Computed values

At the r2SCAN meta-GGA level, Ra2Pa2O7 (space group #63) shows a net magnetic moment μ of 0.00 Bohr magnetons per atom.
At the r²SCAN+rVV10 level, CaY5Si6Te18 (space group #1) shows a net magnetic moment μ of 0.00 Bohr magnetons per atom.
According to r2SCAN meta-GGA, Cs2NaYH6 (space group #225) has a net magnetic moment μ of 0.00 Bohr magnetons per atom.
At the r²SCAN+rVV10 level, K4PbF6 (space group #167) shows a net magnetic moment μ of 0.00 Bohr magnetons per atom.
At the r2SCAN meta-GGA level, V9Te8 (space group Pm) (remark: the magnetic order is undecided) shows a net magnetic moment μ of 0.00 Bohr magnetons per atom.
At the DFT (PBEsol) level, W2AlGeB2 (space group #38) shows a net magnetic moment μ of 0.00 Bohr magnetons per atom.
At the r2SCAN meta-GGA level, Ta14Nb4W6GeS3 (space group #99) shows a net magnetic moment μ of 0.00 Bohr magnetons per atom.
According to r2SCAN meta-GGA, Ti8Ta24CuHg7 (space group #99) has a net magnetic moment μ of 0.00 Bohr magnetons per atom.